Calculated properties

With transition-state theory on HSE06-D3(BJ)//r²SCAN+rVV10, we obtain for the reaction O-H* + HfCl4 → O-HfCl3* + HCl at a full inhibitor layer of butanethiol (bound by BuSH → C4H9S* + H*; 0.7 per nm²) on dried amorphous SiO2, with strained, exposed Si and 1.4 free OH per nm² (1.45 nm² cell, gas at 10 Pa) (remark: not checked against measurements; one patch of a glass that a learned potential made; the slab has a lower form; with estimated vibrations) a Arrhenius activation energy of the reaction from the adsorbed state (250 °C) of 0.74 eV, a log10 of the rate constant of the reaction from the adsorbed state in s⁻¹ (250 °C) of 6.0, a log10 of the reverse rate constant in s⁻¹ (250 °C) of 11.8 and a log10 of the reaction probability per collision (250 °C) of -0.9.
With transition-state theory on r²SCAN+rVV10, we obtain for the reaction N-H* + WCl5 → N-WCl4* + HCl on amorphous Si3N4 with 4.3 NH2 and 4.3 NH per nm² (1.16 nm² cell, gas at 10 Pa) (remark: this method missed its lab check on sticking probabilities; includes a surface proton's move; its edge-sharing tetrahedra may be unusually reactive; one patch of a glass that a learned potential made; other bonds change too; the slab has a lower form) a Arrhenius activation energy of the reaction from the adsorbed state (250 °C) of 0.79 eV, a log10 of the prefactor of the reaction from the adsorbed state in s⁻¹ (250 °C) of 12.9 and a log10 of the rate constant of the reaction from the adsorbed state in s⁻¹ (250 °C) of 5.3.